First-principles data

| compound | space group | case | functional | remark | result |
|---|---|---|---|---|---|
| Ge1 Mg6 O8 | Fm-3m | Ge vacancy | r2SCAN with HSE06 band edges | further charges may be stable | number of unpaired electrons (q = -2) 2; number of unpaired electrons (q = -3) 1; number of unpaired electrons (q = -4) 0.00 |
| P1 Zr3(100) slab | P4_2/n | terminated by Zr over P | r2SCAN | - | direction-averaged surface stress (tensile positive) 2.4 N/m |
| Cu1 O6 Ru1 Sr2(001) slab | I4/m | terminated by O over 2 Sr and, on the other side, terminated by CuRuO4 over O | r2SCAN | - | average surface formation energy 1.02 J/m^2; mean tensile surface stress averaged over in-plane directions 0.3 N/m |
| Al8 Cu4 Nd1(110) slab | I4/mmm | terminated by a half-occupied layer of NdCu2 over 2 Al | r2SCAN | - | surface formation energy 1.42 J/m^2 |
| P1 S1 Sc4 Se2(001) slab | P2/m | terminated by a half-occupied layer of Se over 2 Sc | r2SCAN | - | vacuum work function 4.65 eV |
| Cu1 Ni3(100) slab | P4/mmm | terminated by a half-occupied layer of NiCu over 2 Ni | r2SCAN | - | vacuum work function 4.47 eV |
| CuInZrSe3 | Cmcm | self-trapped electron | r2SCAN | no self-trapped carrier was found | trapping energy 0.00 eV |
| Ba4 O10 Sn3(105) slab | I4/mmm | terminated by a half-occupied layer of Ba2O over O | r2SCAN | - | vacuum work function 4.43 eV |